Simulation summary

Calculations on K5V3F14 (space group Cccm, no. 66) with r2SCAN+U yield an electron DOS mass m_de of 15 mₑ, an effective density of states in the conduction band at room temperature of 1.5e+21 cm^-3, a ΔE to next CB (same spin) of 0.20 eV, a hole DOS mass m_dh of 19 mₑ, an effective DOS N_v (T = 300 K) of 2e+21 cm^-3 and an energy separation to the next valence band of the same spin of 0.01 eV.